Calculated properties

| compound | symmetry | case | functional | result |
|---|---|---|---|---|
| Ti5Al2C3 | No. 166 | under biaxial strain of +3% in the (0001) plane, other dimensions fixed | DFT-LDA | density of states within about 0.2 eV of the Fermi energy 0.315 states/eV per atom; ⟨σ_∥⟩ (tension positive) 11.71 GPa |
| Ti3C2Al MAX phase | - | - | DFT (PBEsol) | average volume per atom 12.4 Å^3/atom |